DFT results

At the rev-vdW-DF2 level, Ru(EtCp)2 adsorbed on Al-terminated RuAl(100) precovered with 1.9 (EtCp) per nm² (1.61 nm² cell) (remark: the layer has a lower arrangement that the search missed) shows a longest intra-adsorbate C-C bond length of 1.53 Å and a length of the longest Ru-C bond within the adsorbed species of 2.19 Å.